Calculations on Cu(cyclo[CCHCHCHCH])(P(CH3)3) adsorbed on Al/Cu-terminated η2-CuAl(001) (axes b < c < a) with rev-vdW-DF2 yield a minimum bond length from adsorbed-species copper to surface aluminum of 2.44 Å, a shortest copper-copper bond from adsorbate to surface of 2.59 Å, a minimum bond length from adsorbed-species carbon to surface aluminum of 2.07 Å, a d_Cu–P of the adsorbed species of 2.22 Å, a d_C–P of the adsorbed species of 1.83 Å and a d_Cu–C of the adsorbed species of 2.14 Å.